Simulation summary

With rev-vdW-DF2//r²SCAN+rVV10, we obtain for an inhibitor layer of diethyl sulfide (bound by Et2S → C4H9S* + ½ H2) on pristine Cu(111) (1.48 nm² cell) (remark: r2SCAN+rVV10 missed its lab check on layers' densities and losses; the full layer is unfavourable at 200 °C and 100 Pa) a reaction energy per added molecule (from 2 to 2.7 per nm²) of 0.07 eV and a reaction energy per added molecule (from 2.7 to 3.4 per nm²) of 0.62 eV.

With rev-vdW-DF2, we obtain for an ordered monolayer of the carboxylic acid C13H26O2 (R-COOH → RCOO* + ½ H2, R = dodecyl) on clean cobalt (0001) surface (remark: not checked against measurements; a small difference, which magnifies errors) a reaction energy per added molecule (on going from 3.81 to 4.76 per nm², negative if favourable) of -2.0 eV and a reaction energy per added molecule (on going from 4.76 to 5.44 per nm², negative if favourable) of -1.7 eV.

Calculations on an ordered monolayer of the phosphonic acid C12H11O3P (R-PO(OH)2 → RPO3H* + H*, R = biphenyl-4-yl, H* on a surface anion) on pristine anatase TiO2(101) with BEEF-vdW on rev-vdW-DF2 geometries (remark: not checked against measurements; a small difference, which magnifies errors; at one density or more, not every molecule is bonded to the surface; at one density or more, protons moved, so the layer isn't quite the equation's product) yield a reaction energy per added molecule (on going from 3.45 to 5.17 per nm², negative if favourable) of 1.4 eV.

With rev-vdW-DF2, we obtain for an ordered monolayer of the thiol C11H24OS (R-SH → RS* + ½ H2, R = 11-hydroxyundecyl) on uncoated TiN(100) substrate (remark: not checked against measurements; a small difference, which magnifies errors) a reaction energy per added molecule (on going from 3.20 to 3.74 per nm², negative if favourable) of -1.9 eV and a reaction energy per added molecule (on going from 3.74 to 4.48 per nm², negative if favourable) of -2.5 eV.

With optB88-vdW on rev-vdW-DF2 geometries, we obtain for an ordered monolayer of the carboxylic acid C13H26O2 (R-COOH → RCOO* + ½ H2, R = dodecyl) on clean tungsten (110) surface (remark: not checked against measurements; a small difference, which magnifies errors; at one density or more, a carboxylate has bent over, and binds through its carbon too; at one density or more, a packing with broken molecules is lower, so the layer may not last) a reaction energy per added molecule (on going from 3.54 to 4.04 per nm², negative if favourable) of -3.0 eV.

With optB88-vdW on rev-vdW-DF2 geometries, we obtain for an ordered monolayer of the thiol C2H6S (R-SH → RS* + ½ H2, R = ethyl) on clean ruthenium (0001) surface (remark: not checked against measurements; a small difference, which magnifies errors) a reaction energy per added molecule (on going from 3.97 to 4.54 per nm², negative if favourable) of -2.2 eV and a reaction energy per added molecule (on going from 4.54 to 5.29 per nm², negative if favourable) of -1.9 eV.

Calculations on an ordered monolayer of the aminosilane C6H17NSi (O-H* + R-SiMe2(NMe2) → O-SiMe2R* + HNMe2, R = ethyl) on (0001)-oriented α-Al2O3 with a hydroxylated surface (15.3 bridging OH sites/nm²) with optB88-vdW on rev-vdW-DF2 geometries (remark: not checked against measurements; a small difference, which magnifies errors) yield a reaction energy per added molecule (on going from 2.04 to 2.56 per nm², negative if favourable) of -0.8 eV and a reaction energy per added molecule (on going from 2.56 to 3.41 per nm², negative if favourable) of 2.5 eV.

With RPBE//r²SCAN+rVV10, we obtain for an inhibitor layer of benzaldehyde (bound by benzaldehyde → C7H5O* + ½ H2) on pristine Mo(110) (1.54 nm² cell) (remark: r2SCAN+rVV10 missed its lab check on layers' densities and losses) a reaction energy per added molecule (from 0 to 0.7 per nm²) of -1.67 eV, a reaction energy per added molecule (from 0.7 to 1.3 per nm²) of -1.34 eV, a reaction energy per added molecule (from 1.3 to 2 per nm²) of -1.11 eV and a reaction energy per added molecule (from 2 to 2.6 per nm²) of 0.03 eV.

Calculations on an ordered monolayer of the amine C12H27N (R-NH2 → RNH2*, R = dodecyl) on bare m-WO3(001) surface with BEEF-vdW on rev-vdW-DF2 geometries (remark: not checked against measurements; a small difference, which magnifies errors) yield a reaction energy per added molecule (on going from 1.84 to 3.69 per nm², negative if favourable) of -1.8 eV.

With BEEF-vdW on rev-vdW-DF2 geometries, we obtain for an ordered monolayer of the amine C4H11N (R-NH2 → RNH2*, R = butyl) on bare m-HfO2(-111) surface (remark: not checked against measurements; a small difference, which magnifies errors) a reaction energy per added molecule (on going from 2.29 to 4.58 per nm², negative if favourable) of -0.7 eV.

With r²SCAN+rVV10, we obtain for an inhibitor layer of 1,3-dimethylimidazol-2-ylidene (bound by IMe + H* → C5H9N2*) on amorphous SiO2 with 4.1 OH per nm² (1.45 nm² cell) (remark: this method missed its lab check on layers' densities and losses; one more molecule would fit; one patch of a glass that a learned potential made; the slab has a lower form) a reaction energy per added molecule (from 0 to 0.7 per nm²) of -2.24 eV and a reaction energy per added molecule (from 0.7 to 1.4 per nm²) of -1.57 eV.

Calculations on an ordered monolayer of the carboxylic acid C11H5F17O2 (R-COOH → RCOO* + H*, R = 1H,1H,2H,2H-perfluorodecyl, H* on a surface anion) on uncoated Cu2O(111) substrate with rev-vdW-DF2 (remark: not checked against measurements; a non-stoichiometric surface may be more stable; a small difference, which magnifies errors; at one density or more, includes a rearrangement of the surface; at one density or more, protons moved, so the layer isn't quite the equation's product) yield a reaction energy per added molecule (on going from 2.15 to 3.23 per nm², negative if favourable) of -2.4 eV.